| Formula | Space group | Case | Theory | Remark | Result |
|---|---|---|---|---|---|
| In$_3$AlN$_2$P$_2$ | Cm | - | DFT-r2SCAN | - | a 6.522 Å; unit-cell edge length b 3.763 Å; c-axis lattice parameter 12.59 Å; density ρ 5.037 g/cc; mean distance to the closest neighbouring atom 2.173 Å; mean nearest-neighbour distance of In 2.230 Å |
| CrPt5 | P4/mmm | (110) surface, 7.7 Å film | DFT-HSE06 | doubtful: it includes the strain energy of another functional's geometry | surface energy per unit area 1.87 J m⁻² |
| Nb$_3$Au$_2$ | I4/mmm | iridium-for-gold substitution (Ir$_{\mathrm{Au}}$), with 10% iridium | BEEF-vdW | - | electronic density of states near the Fermi level (within about 0.4 eV) 0.712 states/eV per atom |
| VFeCoGa | F$\bar{4}$3m | neutral gallium-site vacancy (v$_{\mathrm{Ga}}$), 32-atom simulation cell, with respect to the elemental phases | MACE-MPA-0 (machine-learned potential) | - | defect formation energy 2.51 eV |
| TaAs | I41md | Ag substituting for Ta, 1 in 18 | DFT-HSE06 | - | computed occupied-unoccupied gap 0.000 eV |
| FePtCu$_2$ (100) | I$\bar{4}$m2 | 5.5 Å slab | DFT-r2SCAN | - | mean distance to the closest neighbouring atom 2.562 Å; film thickness measured between the outermost atomic centers 3.848 Å; minimum interatomic distance 2.530 Å |
| h-W$_2$N$_3$ | - | 2D form, number of layers: 2 | r²SCAN+rVV10 | - | work function φ 7.23 eV |
| Mg$_3$Cd$_3$Se$_4$Te$_2$ | P1 | neutral magnesium-site vacancy (V$_{\mathrm{Mg}}$) (site 1 of 3), 24-atom simulation cell, with respect to the elemental phases | DFT-PBEsol | doubtful | defect formation energy 4.35 eV |
| Pd$_{20}$Te$_7$ | R$\bar{3}$ | - | rev-vdW-DF2 | - | electronic density of states near the Fermi level (within about 0.4 eV) 0.453 states/eV per atom |
| Pt$_2$Al$_3$ | P$\bar{3}$m1 | tungsten-for-platinum substitution (W$_{\mathrm{Pt}}$), 1 of 18 replaced | DFT-r2SCAN | - | substitutional energy 4.79 eV |
| CaYRhGa (010) | Amm2 | 8.1 Å slab | PET-OMAD-S (machine-learned potential) | - | surface energy per unit area 0.89 J m⁻² |
| YScSb$_2$ | Pmmn | - | DFT-r2SCAN | - | E$_{form}$ -1.26 eV atom⁻¹ |
| Ti$_3$Ni$_4$Si$_4$ | C2/m | hafnium-for-titanium substitution (Hf$_{\mathrm{Ti}}$) (6-fold site), 1 of 9 replaced | MS1 | doubtful: it includes the strain energy of another functional's geometry | substitutional energy -0.30 eV |
| SrTlO2Br | P21/m | - | PBEsol+D3(BJ) | - | m$_e$* 0.52 m_e |
| CaTiN$_2$ | Pmmn | silicon-for-nitrogen substitution (Si$_{\mathrm{N}}$) (6-fold site), 1 of 16 replaced | MS-B86bl | - | computed occupied-unoccupied gap 0.052 eV |
| BaRhB (100) | P4/nmm | 9.7 Å slab | DFT (LDA) | - | work function φ 2.37 eV |